Zr9S2 in P2_1/c by r2SCAN → total magnetic moment per atom 0.00 μB/atom
Ca2TiO4 in Pnma by a learned potential, harmonic, on a structure that the potential relaxed and DFT didn't → MLIP-predicted lowest ω_opt(Γ) (< 0 if imaginary) 72 cm-1, MLIP highest zone-center phonon frequency without the non-analytical correction 783 cm-1, phonon ω_min over cell-doubling q (ML potential, < 0 if imaginary) 52 cm-1, MLIP minimum phonon frequency ω_min (negative if imaginary, otherwise 0) 0 cm-1, phonon ω_max (MLIP) 874 cm-1, mean phonon frequency ⟨ω⟩ (MLIP) 360 cm-1
ThOBr2 in R3m by HSE06 → theoretical smallest direct band-gap energy E_g,dir 4.17 eV
D024 ZrPt3 in P6_3/mmc, (0001) surface by r2SCAN+rVV10 → surface energy 2.27 J m-2
NdBiTeO6 in P2_12_12_1, temperature: 300 by HSE06 → κ_ph at 300 K along the most thermally conductive direction, from the BTE at the HSE06 level 1.74 W m-1 K-1, isotropic average of κ_l at 300 K in the absence of isotopic disorder (HSE06 Boltzmann transport calculation) 1.68 W m-1 K-1, proportion of heat-carrying phonon scattering due to 4-phonon interactions at 300 K (Peierls-Boltzmann equation, HSE06 hybrid functional) 6.8 %, phonon MFP at 50% of cumulative κ_L at 300 K from the HSE06 Boltzmann transport equation 32.8 nm, phonon thermal conductivity along a at 300 K from the BTE with HSE06 force constants 1.69 W m-1 K-1, b-axis lattice thermal conductivity at 300 K (HSE06, phonon BTE) 1.59 W m-1 K-1
BaOs2B2 in I4/mmm by r2SCAN → total magnetic moment per atom 0.00 μB/atom
NaLiPbSnBi6 in R3m by HSE06, intrinsic part, bands filled at 300 K → spin Hall conductivity (HSE06) 709 ħ/e S/cm, collinear spin Hall conductivity from HSE06 with spins parallel to the spin current 82 ħ/e S/cm
Au2Hg3 in P4132, (210) surface, another cut by r2SCAN (remark: perhaps lowered by a distortion) → surface energy 0.20 J m-2
YIn2N3 in Cmc2_1 by r2SCAN → density ρ 6.10 g/cm3, energy relative to the most stable decomposition products 83 meV/atom, cohesive energy (E_coh) 4.52 eV/atom
MoSi2 in P6_3/mmc by HSE06 with spin-orbit coupling → theoretical bandgap 0.00 eV
Ta4Ga2C in Fd-3m by r2SCAN → V/N 14.9 Å³ per atom
MgZn3Se4 in I-42m by HSE06 → theoretical smallest direct band-gap energy E_g,dir 2.68 eV